DFT results

At the HSE06 on r²SCAN geometries level, a Zn atom (bonded to 5 O; to 4 O without the defect; 2.99 Å from the defect) at an O vacancy (charge +2; the missing O was bonded to 1 In, 1 Ga and 1 Zn; nearest metals Zn at 2.4 Å, In at 2.5 Å, Ga at 2.7 Å, Zn at 3.0 Å and In at 3.2 Å) in amorphous InGaZnO4 of low density (5.53 g/cm³) (remark: such values missed their lab check; a learned potential made the glass) shows a ⁶⁷Zn quadrupolar coupling constant C_Q of -21.4 MHz.